DFT results

amorphous HfO2 with 6.7 OH per 100 Å² of surface, (cyclopentadienyl)tris(dimethylamido)hafnium adsorbed on a full inhibitor layer of trimethoxy(phenyl)silane (bound by SiPh(OMe)3 + H* → SiC8H11O2* + CH4O; 2.5 per nm²), less one molecule per cell,, cell footprint 1.19 nm² by transition-state theory on HSE06-D3(BJ)//r2SCAN+rVV10 (remark: not checked against measurements; one patch of a glass that a learned potential made; the reference layer relaxed to a lower form; with estimated vibrations) => Arrhenius activation energy Ea,des for desorption of the intact molecule, T = 250 °C 1.04 eV, lg(k_des/s⁻¹), molecular desorption, T = 150 °C 6.7, lg(k_des/s⁻¹), molecular desorption, T = 250 °C 9.1, lg(k_des/s⁻¹), molecular desorption, T = 350 °C 10.7
clean W(110), H2O adsorbed on a full inhibitor layer of CF3COOH (bound by CF3COOH → C2OF3* + O* + ½ H2; 3.4 per nm²), cell footprint 1.48 nm² by transition-state theory on rev-vdW-DF2//r2SCAN+rVV10 (remark: r2SCAN+rVV10 missed its lab check on layers' densities and losses) => Arrhenius activation energy Ea,des for desorption of the intact molecule, T = 250 °C 0.67 eV, lg(k_des/s⁻¹), molecular desorption, T = 150 °C 8.1, lg(k_des/s⁻¹), molecular desorption, T = 250 °C 9.7, lg(k_des/s⁻¹), molecular desorption, T = 350 °C 10.7, lg(k_des/s⁻¹), molecular desorption, T = 450 °C 11.4
dried amorphous SiO2 with 1.4 × 10¹⁴ free OH/cm² and strained, exposed surface Si, bis(cyclopentadienyl)ruthenium adsorbed, cell footprint 1.45 nm² by transition-state theory on HSE06-D3(BJ)//r2SCAN+rVV10 (remark: not checked against measurements; one patch of a glass that a learned potential made; the slab has a lower form) => Arrhenius activation energy Ea,des for desorption of the intact molecule, T = 250 °C 0.77 eV, lg(k_des/s⁻¹), molecular desorption, T = 150 °C 7.1, lg(k_des/s⁻¹), molecular desorption, T = 250 °C 8.9, lg(k_des/s⁻¹), molecular desorption, T = 350 °C 10.1, lg(k_des/s⁻¹), molecular desorption, T = 450 °C 10.9
clean Ru(10-10), bis(ethylcyclopentadienyl)ruthenium adsorbed on a full inhibitor layer of (dimethylamino)trimethylsilane (bound by SiMe3(NMe2) → SiC5H14N* + ½ H2; 2.2 per nm²), cell footprint 0.92 nm² by transition-state theory on optB88-vdW//r2SCAN+rVV10 (remark: not checked against measurements; its electronic state is in doubt; r2SCAN+rVV10's magnetism here may be an artefact; with estimated vibrations) => Arrhenius activation energy Ea,des for desorption of the intact molecule, T = 250 °C 1.23 eV, lg(k_des/s⁻¹), molecular desorption, T = 150 °C 3.6, lg(k_des/s⁻¹), molecular desorption, T = 250 °C 6.4, lg(k_des/s⁻¹), molecular desorption, T = 350 °C 8.3